DFT results

PtSTe (space group P3m1), neutral Pt-on-S antisite, 27-atom cell by r²SCAN => density of states within about 0.4 eV of the Fermi level 0.226 states/eV per atom
monoclinic Si6C5Ge (space group Cm, no. 8) by r²SCAN => density of states within about 0.4 eV of the Fermi level 0.092 states/eV per atom
rhombohedral TiSnTaS6 (space group R3, no. 146) by LDA => density of states within about 0.2 eV of the Fermi level 0.201 states/eV per atom
orthorhombic FeNi3B2 (space group Fmm2, no. 42) by SevenNet-l3i5 (machine-learned potential) => volume 9 Å³/atom
hexagonal BaHfNi4Al6 (space group P6/mmm, no. 191) by PBE => density of states within about 0.4 eV of the Fermi level 0.590 states/eV per atom
rhombohedral ordered NiGe0.25Si0.75 (space group R3, no. 146), aluminum on the germanium site, 1 of 4 replaced by PBE => density of states within about 0.4 eV of the Fermi level 0.368 states/eV per atom
zinc-blende AlP (space group F-43m), neutral P vacancy, 54-atom cell by PBE (remark: doubtful: the moment doesn't fit the electron count, so bands are partly filled on this k-mesh) => net spin moment of the cell 0.747 μB, largest spin moment on one atom 0.031 μB
TiNbAl6 (space group Cmmm), neutral Nb-on-Ti antisite, 48-atom cell, from the pure elements by r²SCAN => formation energy -0.2 eV